| Compound | Space group | Theory | Result |
|---|---|---|---|
| Cs3RbCo2Cl8 | P-3m1 | r2SCAN+U+rVV10 | electrons per atom (filled shells, Cs 5p) 6.0; band centre from the valence band top (filled shells, Cs 5p) -6.71 eV; electrons per atom (filled shells, Rb 4p) 6.0; band centre from the valence band top (filled shells, Rb 4p) -9.07 eV; electrons per atom (filled shells, Co 3d) 7.2; band centre from the valence band top (filled shells, Co 3d) -2.63 eV |
| KNa2Ag3Cl6 | C2/m | r2SCAN+rVV10 shifted to the HSE06 gap | refractive index at 589 nm (at 32° from c) 1.81; refractive index at 589 nm (along b) 1.82; refractive index at 589 nm (at 44° from a) 1.83 |
| orthorhombic Mg-Pd-Pt compound MgPd6Pt5 | Cmmm | r2SCAN | states at the Fermi level per eV per atom of its element (Pd 4d) 1.28; states at the Fermi level per eV per atom of its element (Pt 5d) 1.20 |
| monoclinic Rb2PtF8 (rubidium platinum fluoride) | C2/m | HSE06 | sizes of the largest moments within atomic spheres (F) 0.48 μB; sizes of the largest moments within atomic spheres (Pt) 0.44 μB |
| rhombohedral Pt6Ba2SiB | R-3m | r2SCAN | resistivity times mean free path along worst axis 151 ×10⁻¹⁶ Ω m² |
| NbI3 | C2/m | r2SCAN+rVV10 | mean electron effective mass 9.10 m_e |
| tetragonal Ba5PdSe4 (barium palladium selenide) | I4/mmm | r2SCAN+rVV10 | electron density of states mass 1.0 m_e; effective density of conduction states at 300 K 2.6e+19 per cm³; distance to the next conduction band 0.86 eV; hole mass 0.28 m_e; hole density of states mass 1.1 m_e; effective density of valence states at 300 K 3.1e+19 per cm³ |
| trigonal TlSrAcBr6 (thallium strontium actinium bromide) | P-31c | r2SCAN+rVV10 | electrons per atom (filled shells, Br 4p) 5.5; band centre from the valence band top (filled shells, Br 4p) -1.57 eV |
| Ca6InGa | I4/mmm | r2SCAN | elastic constant (C11) 44.7 GPa; elastic constant (C12) 11.0 GPa; elastic constant (C13) 19.0 GPa; elastic constant (C33) 33.6 GPa; elastic constant (C44) 22.2 GPa; elastic constant (C66) 19.0 GPa |
| orthorhombic Y-Pt-Sn compound Y3Pt2Sn3 | Cmcm | r2SCAN | absorption of a small sphere in water (400 to 700 nm) 15 μm²/μm³; absorption of a small sphere in water (700 to 1350 nm) 5.8 μm²/μm³ |
| orthorhombic Y4IrSe3 (yttrium iridium selenide) | Cmmm | r2SCAN | plasma frequency 2.25 eV; rms Fermi velocity 3.54 ×10⁵ m/s; resistivity times mean free path 37.6 ×10⁻¹⁶ Ω m²; lowest plasma frequency 1.04 eV; highest plasma frequency 3.08 eV; resistivity times mean free path along best axis 20.2 ×10⁻¹⁶ Ω m² |
| hexagonal Ni3Ti3GeSi2 | P-62m | r2SCAN | formation energy -0.77 eV/atom |
| monoclinic Ca3IrC4 (calcium iridium carbide) | C2/m | r2SCAN | elastic constant (C44) 35.4 GPa; elastic constant (C55) 53.6 GPa; elastic constant (C66) 19.3 GPa; elastic constant (C15) -43.0 GPa; elastic constant (C25) 14.1 GPa; elastic constant (C35) 13.6 GPa |
| monoclinic (H3O)2SiF6·2H2O | P2_1/c | r2SCAN+rVV10 shifted to the HSE06 gap | refractive index at 589 nm (along b) 1.38; refractive index at 589 nm (at 4° from c) 1.39; refractive index at 589 nm (nearly perpendicular to the bc plane) 1.40 |
| Ba3Ag2Sn4 | C2/m | r2SCAN | states at the Fermi level per eV per atom of its element (Ba 5d) 0.66; states at the Fermi level per eV per atom of its element (Ag 4d) 0.075; states at the Fermi level per eV per atom of its element (Sn 5s) 0.019; states at the Fermi level per eV per atom of its element (Sn 5p) 0.69 |
| cubic Ca3CdN (calcium cadmium nitride) | Pm-3m | r2SCAN shifted to the HSE06 gap | direct absorption at 589 nm 17 per μm; efficiency of an ideal solar cell 0.5 μm thick by direct absorption 12.5 % |